Calculated properties

PBEsol+U predicts that tetragonal Ti2SrBaO6 in I4mm (remark: doubtful: it includes the strain energy of another functional's geometry) has an energy of mixing from BaTiO3 and SrTiO3 in the P4mm structure of 7.532 meV/atom.